{"compound": "La2YTe4 (lanthanum yttrium telluride)", "space_group": "Imma, orthorhombic", "method": "HSE06", "calculated band gap with SOC [eV]": 0.00}
{"compound": "Yb2Cu2O5 (ytterbium copper oxide)", "space_group": "Pna21, orthorhombic", "method": "HSE06", "calculated band gap Eg [eV]": 3.46}
{"compound": "MgZr3Rh2", "space_group": "P4mm", "method": "r²SCAN", "average net Bader charge per Mg atom [e]": 1.47, "average net Bader charge per Zr atom [e]": 0.76, "average net Bader charge per Rh atom [e]": -1.88}
{"compound": "K2NdPmS4", "space_group": "P2/m", "method": "r2SCAN+rVV10", "conduction-band effective mass at 4° from the normal to the (001) plane [m0]": 0.74, "electron effective mass perpendicular to that direction [m0]": 0.52}